Simulation summary

NaS [P6$_3$/mmc], P = 6 GPa by HSE06@PBE → calculated smallest direct gap 2.462 eV
Sr3HfRuO7 [I4mm] by GGA-PBE → volume 14 Å³/atom